First-principles data

According to r2SCAN+rVV10, Fm-3m TaC(100) on I-4 Cu2ZnGeTe4(001) (remark: this method failed a lab check: work of separation) has an ideal work of separation (W<sub>sep</sub>) of 1.42 J m⁻².
At the r2SCAN level, hcp zirconium shows a magnetization M of 0.00 μ_B/atom.
According to r2SCAN, the CaNi–a-ZrO<sub>2</sub> interface (remark: a learned potential made the glass; this method failed a lab check: effective work function on HfO₂) has an eWF of 3.50 eV.
At the r2SCAN level, Nb4V2Si5 (Ibam) shows a shear modulus of elasticity of 130 GPa and a modulus of elasticity of 323 GPa.
According to r2SCAN+rVV10 with HSE06 band edges, the hexagonal Co(0001)/rhombohedral KLaO<sub>2</sub>(0001) interface (remark: this method failed a lab check: a barrier's change between two metals on one substrate) has a Schottky barrier height for electrons of 4.45 eV and a Schottky barrier height for holes of 0.679 eV.
According to r2SCAN+rVV10, Fm-3m Fe3Si(110) on P63/m Si3N4(10-10) (remark: this method failed a lab check: work of separation) has an ideal work of separation (W<sub>sep</sub>) of 2.75 J m⁻².
According to r2SCAN+rVV10, orthorhombic Ca<sub>2</sub>Si(100) covered by cubic Si(111) has a shortest film–substrate distance of 2.50 Å.
According to r2SCAN+rVV10, the Ni(111)–ZrO2-terminated BaZrO<sub>3</sub>(001) (cubic perovskite type) interface has an equilibrium interfacial distance d<sub>0</sub> of 2.19 Å.